{"formula": "TaAl2Cu intermetallic", "sg": "P4/mmm", "xc": "hybrid DFT (HSE06)", "density of electronic states g(E) within roughly 0.2 eV on either side of the Fermi level [states/eV per atom]": 0.199, "average Fermi velocity [10⁵ m/s]": 7.893}
{"formula": "Au4CuIn", "sg": "C2/m", "case": "on the lattice of Au4AgIn", "xc": "DFT-LDA", "density of electronic states g(E) within roughly 0.2 eV on either side of the Fermi level [states/eV per atom]": 0.319}
{"formula": "Rh5Cd intermetallic", "sg": "P4/mmm", "xc": "DFT (PBEsol)", "density of electronic states g(E) within roughly 0.2 eV on either side of the Fermi level [states/eV per atom]": 1.281, "isotropic shear modulus μ (Hill approximation) [GPa]": 116.9, "VRH Young's modulus [GPa]": 301.1, "single-crystal elastic constant C11 [GPa]": 430.9, "single-crystal elastic constant C12 [GPa]": 115.6, "single-crystal elastic constant C13 [GPa]": 173.2}
{"formula": "MgHfPtZn intermetallic", "sg": "F-43m", "case": "+1.5% biaxial strain in the (001) plane", "xc": "DFT (PBEsol)", "density of electronic states g(E) within roughly 0.2 eV on either side of the Fermi level [states/eV per atom]": 0.452, "average Fermi velocity [10⁵ m/s]": 4.232, "strain energy Es [meV per atom]": 2.510, "mean in-plane stress (negative in compression) [GPa]": 1.696}
{"formula": "MgLuPt2Al2", "sg": "P-3m1", "xc": "rev-vdW-DF2", "density of electronic states g(E) within roughly 0.2 eV on either side of the Fermi level [states/eV per atom]": 0.436}
{"formula": "GaAl2N2P", "sg": "P3m1", "case": "-0.75% uniaxial strain along [11-20]", "xc": "r²SCAN-L", "density of electronic states g(E) within roughly 0.2 eV on either side of the Fermi level [states/eV per atom]": 0.064}
{"formula": "Ta2As (tantalum arsenide)", "sg": "P-62m", "xc": "BEEF-vdW", "density of electronic states g(E) within roughly 0.2 eV on either side of the Fermi level [states/eV per atom]": 0.494}
{"formula": "L12 Pt3Sn", "sg": "Pm-3m", "case": "+2% biaxial strain in the (001) plane, other dimensions held", "xc": "DFT (PBEsol)", "density of electronic states g(E) within roughly 0.2 eV on either side of the Fermi level [states/eV per atom]": 0.316, "average Fermi velocity [10⁵ m/s]": 3.002, "strain energy Es [meV per atom]": 18.65, "mean in-plane stress (negative in compression) [GPa]": 8.747}
{"formula": "Ti3C2", "sg": "R-3m", "xc": "r²SCAN+rVV10", "density of electronic states g(E) within roughly 0.2 eV on either side of the Fermi level [states/eV per atom]": 0.520}
{"formula": "Mg2Sc2Cu4B", "sg": "I4/mmm", "xc": "DFT (r2SCAN)", "density of electronic states g(E) within roughly 0.2 eV on either side of the Fermi level [states/eV per atom]": 0.500}
{"formula": "TaCoGe", "sg": "P4/nmm", "xc": "r²SCAN+rVV10", "density of electronic states g(E) within roughly 0.2 eV on either side of the Fermi level [states/eV per atom]": 0.360}
{"formula": "Ba2Pb2As2O", "sg": "I4/mmm", "xc": "DFT-LDA", "density of electronic states g(E) within roughly 0.2 eV on either side of the Fermi level [states/eV per atom]": 0.149}
{"formula": "Ir2AgZn4 intermetallic", "sg": "Cmmm", "xc": "r²SCAN+SOC", "density of electronic states g(E) within roughly 0.2 eV on either side of the Fermi level [states/eV per atom]": 0.277}
{"formula": "Ti2Se", "sg": "P63/mmc", "case": "on the lattice of Hf2Se", "xc": "MS-PBEl", "density of electronic states g(E) within roughly 0.2 eV on either side of the Fermi level [states/eV per atom]": 0.846}
{"formula": "Nb2Pd intermetallic", "sg": "I4/mcm", "case": "-1.6% biaxial strain in the (001) plane", "xc": "LDA (VWN)", "density of electronic states g(E) within roughly 0.2 eV on either side of the Fermi level [states/eV per atom]": 1.141}
{"formula": "Ca2Pd3Zn intermetallic", "sg": "R-3m", "xc": "hybrid DFT (HSE06)", "density of electronic states g(E) within roughly 0.2 eV on either side of the Fermi level [states/eV per atom]": 0.251}
{"formula": "GdSnAl3 intermetallic", "sg": "I4mm", "xc": "hybrid DFT (HSE06)", "density of electronic states g(E) within roughly 0.2 eV on either side of the Fermi level [states/eV per atom]": 0.474, "DOS spin polarization near EF [%]": 24.94, "maximum spin magnetic moment on a single atom [Bohr magnetons]": 7.216}
{"formula": "TiNb4", "sg": "C2/m", "xc": "r²SCAN+SOC", "density of electronic states g(E) within roughly 0.2 eV on either side of the Fermi level [states/eV per atom]": 1.379}
{"formula": "Y4Sn2N (yttrium tin nitride)", "sg": "I4/mmm", "xc": "r²SCAN+SOC", "density of electronic states g(E) within roughly 0.2 eV on either side of the Fermi level [states/eV per atom]": 0.802}
{"formula": "Ru5Al2 intermetallic", "sg": "R-3m", "xc": "DFT (PBEsol)", "density of electronic states g(E) within roughly 0.2 eV on either side of the Fermi level [states/eV per atom]": 0.910, "DOS spin polarization near EF [%]": -4.42, "single-crystal elastic constant C11 [GPa]": 396.0, "single-crystal elastic constant C12 [GPa]": 203.2, "single-crystal elastic constant C13 [GPa]": 152.5, "single-crystal elastic constant C33 [GPa]": 441.4}
{"formula": "Sn7C (tin carbide)", "sg": "Pm", "case": "+5.4% shear strain between [001] and [010]", "xc": "DFT (PBEsol)", "density of electronic states g(E) within roughly 0.2 eV on either side of the Fermi level [states/eV per atom]": 0.250, "strain energy Es [meV per atom]": 5.698, "shear component of the stress tensor [GPa]": 1.081}
{"formula": "Ca2PtAuN (calcium platinum gold nitride)", "sg": "P4/mmm", "xc": "r²SCAN+rVV10", "density of electronic states g(E) within roughly 0.2 eV on either side of the Fermi level [states/eV per atom]": 0.434}
{"formula": "BaAu2Sn2", "sg": "I4/mmm", "case": "+3% shear strain between [110] and [001]", "xc": "MS-PBEl", "density of electronic states g(E) within roughly 0.2 eV on either side of the Fermi level [states/eV per atom]": 0.445, "strain energy Es [meV per atom]": 2.366, "shear component of the stress tensor [GPa]": 0.977}
{"formula": "TiMo3", "sg": "Fm-3m", "xc": "DFT (PBEsol)", "density of electronic states g(E) within roughly 0.2 eV on either side of the Fermi level [states/eV per atom]": 0.778, "average Fermi velocity [10⁵ m/s]": 5.731, "unscreened plasma energy averaged over polarisation directions [eV]": 7.523, "(ρλ)_avg over directions [10⁻¹⁶ Ω m²]": 6.555, "relative energy vs. the Immm polymorph [meV per atom]": 23.76}